Simulation summary

Compound	Symmetry	System	Functional	Remark	Substitution energy [eV]
TaSn2PtSe8	P3m1	P substituting for Se (PSe) (site 5 of 8), 1 in 32	HSE	doubtful: it includes the strain energy of another functional's geometry	1.0
tetragonal SrTiO3	I4/mcm	Re substituting for Ti, 1 in 8	r2SCAN+D3(BJ)-ATM	-	5.6
RuIr3	P63/mmc	Pd substituting for Ir (PdIr), 1 in 18	DFT-LDA	doubtful: it includes the strain energy of another functional's geometry	0.5
Y2CBr2	R-3m	Ge substituting for C, 1 in 7	HSE06+D3(BJ)	-	0.2
wurtz-stannite MgCu2SiSe4	-	Ni substituting for Cu (NiCu), 1 in 8	HSE	-	-0.1
SrSc2O4	Fd-3m	Sn substituting for Sc (SnSc), 1 in 8	optB88-vdW	doubtful: it includes the strain energy of another functional's geometry	6.7
Zr4RhGe	I422	Sn substituting for Ge (SnGe), 1 in 4	BEEF-vdW	doubtful: it includes the strain energy of another functional's geometry	1.1
AgZnInSe3	Cm	Hg substituting for In, 1 in 6	GGA-PBEsol	-	1.2
α-MoTe2	-	K substituting for Mo (KMo), 1 in 8	rVV10	-	2.8
Th2Al2C3	Pnnm	Ba substituting for Th, 1 in 8	AM05	doubtful: it includes the strain energy of another functional's geometry	3.6
Ca3HfZr2N6	C2/m	Ge substituting for N (GeN) (next to 3 Ca, 2 Hf and 1 Zr), 1 in 18	mBEEF	doubtful: it includes the strain energy of another functional's geometry	6.4
L21 NbRu2Al	-	Au substituting for Al (AuAl), 1 in 8	HSE	-	3.9
Sn3Ge5SeTe7	P1	Ga substituting for Ge (site 5 of 5), 1 in 10	r²SCAN	-	-0.3
ZrPdSi	Pnma	Li substituting for Pd (LiPd), 1 in 8	HSE	-	1.8
Mg2Sc2Ir4B	I4/mmm	C substituting for B (CB), 1 in 4	DFT-LDA	doubtful: it includes the strain energy of another functional's geometry	1.4
AuBiOS	Cmme	Si substituting for Bi (SiBi), 1 in 8	GGA-PBEsol	-	-0.6
YCuS2	P212121	Sb substituting for S (site 1 of 2), 1 in 16	GGA-PBEsol	-	3.3
SiO2	P1	Fe substituting for Si (FeSi) (site 4 of 4), 1 in 8	HSE	doubtful: it includes the strain energy of another functional's geometry	6.4
HgGeF6	R-3	Zn substituting for Hg (ZnHg), 1 in 4	HSE	-	-2.7
YTl2BiS4	P2/m	Pb substituting for Bi (PbBi), 1 in 4	DFT-LDA	-	0.2
M-YNbO4	-	Si substituting for Nb (SiNb), 1 in 4	GGA-PBEsol	-	2.8
GeClBr	Pmn21	Au substituting for Ge (AuGe), 1 in 8	rev-vdW-DF2	-	2.0
Cu3PSe4	Pmn21	Cd substituting for Cu (CdCu) (site 1 of 2), 1 in 12	r²SCAN	-	0.1
BaPt3	R-3m	Sr substituting for Ba (SrBa), 1 in 8	r²SCAN	-	0.2
Ba2CaPt7Al2	C2/m	Cd substituting for Al (CdAl), 1 in 6	GGA-PBEsol	-	2.1
CaPd4Sn2	I4/mcm	Li substituting for Pd (LiPd), 1 in 16	HSE	-	0.3
Ta2FeB2	P4/mbm	C substituting for B (CB), 1 in 12	HSE	-	1.2
Ba2LaNbO6	C2/m	S substituting for O (SO) (5-fold site), 1 in 24	GGA-PBEsol	-	2.9
Mg3In	P63/mmc	Sn substituting for In, 1 in 12	r²SCAN	doubtful	0.0
MgZn2Al2	I4/mmm	Ni substituting for Zn (NiZn), 1 in 10	DFT-LDA	doubtful: it includes the strain energy of another functional's geometry	-0.8
K2PbO3	Cmc21	P substituting for O (PO) (next to 2 Pb), 1 in 18	DFT-LDA	doubtful: it includes the strain energy of another functional's geometry	5.0
Rb2Mo3As3	P-6m2	Cs substituting for Rb (site 1 of 2), 1 in 8	HSE	-	-0.1